Calculated properties

Compound, System, Method, Remark, Shift in adsorption energy vs. the clean surface (positive if weaker) [eV]
RuCp2 adsorbed on Al-terminated RuAl(100) precovered with 22.3 Ru per nm², cell cross-section 1.61 nm^2, RPBE//rev-vdW-DF2, the same calculation in rev-vdW-DF2 missed its lab check on clean surfaces; it may split as it lands; the search may have missed a lower arrangement of the layer; it binds differently on the clean surface, -3.29
Mo(N(CH3)2)4 adsorbed on Mo(110) precovered with 9.1 NH per nm², cell cross-section 1.75 nm^2, RPBE//rev-vdW-DF2, "the same calculation in rev-vdW-DF2 missed its lab check on clean surfaces; the layer rearranges into a higher form than its reference, and a lower one may exist; an adsorbed state may be short-lived", 3.24
H* on EtCp-precovered Rh(111) (1.9 EtCp/nm²), cell cross-section 1.57 nm^2, r²SCAN+rVV10//rev-vdW-DF2, the same calculation in rev-vdW-DF2 missed its lab check on clean surfaces; the slab's lower magnetic state isn't used; the clean surface's cell may differ in width, 0.04
HCO on EtCp-precovered Ru(0001) (1.9 EtCp/nm²), cell cross-section 1.59 nm^2, optB88-vdW//rev-vdW-DF2, the same calculation in rev-vdW-DF2 missed its lab check on clean surfaces; an adsorbed state may be short-lived; the clean surface's cell may differ in width, 0.04
Al(CH₃)₂ surface species on the mixed Al–Ni termination of NiAl(110) with cyclopentadienyl (Cp) preadsorbed at an areal density of 2.4 nm⁻², cell cross-section 1.64 nm^2, optB88-vdW//rev-vdW-DF2, the same calculation in rev-vdW-DF2 missed its lab check on clean surfaces; the search may have missed a lower arrangement of the layer; the clean surface's cell may differ in width, 0.04
atomic H coadsorbed with 23.6 preadsorbed B atoms per nm² on Ir(111), cell cross-section 1.61 nm^2, optB88-vdW//rev-vdW-DF2, the same calculation in rev-vdW-DF2 missed its lab check on clean surfaces; the search may have missed a lower arrangement of the layer; the clean surface's cell may differ in width, -0.22
"Si₂H₆* on acac-precovered NiSi(111) (mixed Ni–Si termination, 1.9 acac ligands/nm²)", "1.54 nm² cell, acac: acetylacetonate", RPBE//rev-vdW-DF2, the same calculation in rev-vdW-DF2 missed its lab check on clean surfaces; an adsorbed state may be short-lived; the clean surface's cell may differ in width; it binds differently on the clean surface, -0.10